At the HSE06 + Boltzmann transport with a constant mean free path level, Re<sub>2</sub>ScO<sub>6</sub> (P2<sub>1</sub>/c) (r2SCAN-relaxed structure, b < c < a) (remark: the same calculation in r2SCAN missed its lab check; so anisotropic that a polycrystal's value can lie far from the mean; numerically unsure, as it hardly conducts in one direction) shows a Hall carrier concentration n<sub>H</sub> at 295 K (from the magnitude of the mean R<sub>H</sub>) of 1.39 ×10²² cm⁻³.

According to r²SCAN, a Mg dopant on an Al site (Mg<sub>Al</sub>) in rhombohedral perovskite AlLaO<sub>3</sub> (charge-state-specific ground-state geometry) (remark: rough, as the host's stress is far from linear; not checked against measurements) has a minimum eigenvalue of the elastic dipole tensor P(q = -1), electron chemical potential at the VBM (positive for a defect that expands the host) of 8.3 eV, a P<sub>2</sub> (principal elastic dipole components ordered P<sub>1</sub> ≤ P<sub>2</sub> ≤ P<sub>3</sub>, positive = expansive), q = -1, E<sub>F</sub> = E<sub>VBM</sub> of 9.2 eV and a maximum eigenvalue of the elastic dipole tensor P<sub>ij</sub> for q = -1 and E<sub>F</sub> = E<sub>VBM</sub> (positive = expansive) of 9.2 eV.

At the HSE06 ΔSCF on r2SCAN+rVV10 geometries level, a surface Al atom (bonded to 4 O, and to O of the adsorbate; 2.4 Å below the adsorbate-free surface's top heavy atom) beside reacted CO2 (turned into CHO3 (with OH from the slab, on Al)) on amorphous Al<sub>2</sub>O<sub>3</sub> with 7.2 OH groups/nm² (surface coverage 0.90 nm⁻²) (remark: one small patch, and a learned potential made the glass; the surface is metastable, as it has a lower form; other products may be lower) shows an aluminum 2p3/2 core-electron binding energy shift (ΔCEBE) from the same level in the substrate of 1.12 eV.

According to BEEF-vdW on rev-vdW-DF2 geometries, an ordered monolayer of the phosphonic acid C18H39O3P (R-PO(OH)2 → RPO3H* + H*, R = octadecyl, H* on a surface anion) on clean monoclinic ZrO<sub>2</sub>(-111) (surface density 2.25 molecules per nm², 1 in each cell) (remark: this kind of calculation missed its lab check; such changes were mostly too negative; protons moved, so the layer isn't quite the equation's product) has a work function change upon coating (vacuum level shift, no band bending) of -0.97 eV.

At the scalar-relativistic MP2 level, an isolated pair of neutral Ni and Bi atoms (lowest electronic state found, relative to the separate atoms) (remark: not checked against measurements; lacks spin-orbit coupling, which matters here; far from CCSD(T), as second order isn't enough) shows an interaction energy at a separation of 1.5 Å of 17.20 eV, an interaction energy at a separation of 1.6 Å of 9.074 eV and an interaction energy at a separation of 1.8 Å of 0.574 eV.

At the B3LYP-D4/C-PCM level, the aqueous cleavage of the Zn-O bond of Zn(OH)(H2O)2-OSn(OH)3 (a cluster model of an oxide of In, Ga, Zn or Sn, such as IGZO or ITO) by acid hydrolysis with H3O⁺ (hydrolysis in 1 M etchant with 3 extra explicit solvent waters) (remark: this method missed its lab check; a structure keeps a stray imaginary mode; the metal has fewer neighbors than in many solids, so may react far more easily than its film; the metal may hold too few waters; ωB97M-V's barriers on metals are below measured ones; forms with a further bridge, which can be much lower, were left out) shows a Gibbs free energy at 25 °C of the upper point relative to the lower point (points taken from the ωB97M-V barrier) of 32.8 kJ/mol.

At the HSE level, Ti on Ge's site in α-quartz GeO2 (P3121) (remark: this charge state isn't settled) shows a d<sub>min</sub>(Ti–O), q = +4 of 1.72 Å, a displacement of Ti from the lattice site in charge state +4 of 2.02 Å, a d<sub>min</sub>(Ti–O), q = 0 of 1.79 Å and a displacement of Ti from the lattice site in charge state 0 of 0.06 Å.

According to HSE06 on r2SCAN+rVV10 geometries, a vacuum-separated HfO<sub>2</sub> (001) slab containing 6 cation layers and constructed from the monoclinic structure (space group P21/c) (each face with 2 O exchanged for NH per 26 Å²) (remark: not checked against measurements; sensitive to the arrangement of H; the k-mesh can miss a band edge) has a VBM depth below the mean vacuum level of the two faces of 6.04 eV, an EA (average of both surfaces) of 1.58 eV and a calculated band gap E<sub>g</sub> (counting any surface states) of 4.45 eV.

At the ωB97M-V/C-PCM//B3LYP-D4 level, Si–O bond cleavage in Si(OSiH<sub>3</sub>)<sub>2</sub>(OH)-OSiH<sub>3</sub> (a cluster model of SiO<sub>2</sub>) by H<sub>2</sub>PO<sub>4</sub>⁻ in aqueous solution (3 extra explicit H2O, [etchant] = 1 M, associative pathway) (remark: this method missed its lab check) shows a Gibbs free energy of the reactant complex relative to the separated reactants at 25 °C of 6.3 kJ/mol, a free energy of the Si–O bond-forming transition state TS1 relative to the isolated reactants at 25 °C of 34.6 kJ/mol, a Gibbs free energy of the intermediate (adduct) relative to the separated reactants at 25 °C of 22.9 kJ/mol, a Gibbs energy of the Si–O cleavage/H-transfer transition state TS2 at 25 °C relative to the reactants at infinite separation of 53.3 kJ/mol and a Gibbs free energy of the product complex relative to the separated reactants at 25 °C of 20.2 kJ/mol.

At the HSE level, the P vacancy (V<sub>P</sub>) in zinc-blende InP (F-43m) (charge-state-specific ground-state geometry) shows a change in defect formation energy at -1.5% volumetric strain under hydrostatic deformation, charge state -1, Fermi level at the VBM of -170 meV, a change in defect formation energy at +1.5% volumetric strain under hydrostatic deformation, charge state -1, Fermi level at the VBM of 149 meV, a strain-induced change in formation energy of the defect in charge state -1 with the Fermi level at the valence band maximum, most favourable orientation, (001) biaxial strain of -2% of -641 meV, a strain-induced change in formation energy of the defect in charge state -1 with the Fermi level at the valence band maximum, most favourable orientation, (001) biaxial strain of +2% of -103 meV, a strain-induced shift in formation energy for the lowest-energy defect orientation, uniaxial stress along [110], -1% strain, q = -1, E<sub>F</sub> = E<sub>VBM</sub> of -184 meV and a strain-induced shift in formation energy for the lowest-energy defect orientation, uniaxial stress along [110], +1% strain, q = -1, E<sub>F</sub> = E<sub>VBM</sub> of -27 meV.

According to HSE, B at an interstitial site (B<sub>i</sub>) in 4H-SiC (N↑ − N↓ equivalent to 0 μB at q = +3 and 1 μB at q = +2, higher-lying local minimum at q = +3) (remark: such values missed their lab check) has an E(q = +3, R<sub>eq</sub> of q = +2) − E(q = +3, R<sub>eq</sub> of q = +3) of 0.52 eV, an electron–phonon coupling strength (Huang–Rhys factor) in charge state +3, from the geometry of charge state +2 of 6.5, a 1D effective phonon energy ħΩ, charge +3, +3/+2 CCD of 75 meV, an E(q = +2, R<sub>eq</sub> of q = +3) − E(q = +2, R<sub>eq</sub> of q = +2) of 0.48 eV, an electron–phonon coupling strength (Huang–Rhys factor) in charge state +2, from the geometry of charge state +3 of 6.1 and a 1D effective phonon energy ħΩ, charge +2, +3/+2 CCD of 73 meV.

At the r2SCAN+rVV10 level, one yttrium atom on an unsupported, defect-free monolayer of 1H-WS<sub>2</sub> (where the adatom comes to rest) shows an Y Bader charge of 1.11 e, a site-projected moment of Y (Hirshfeld scheme) of 1.43 μB, a spin moment of the whole cell (N↑ − N↓) of 3 μB, a closest Y–S distance of 2.66 Å and a closest Y–W distance of 3.48 Å.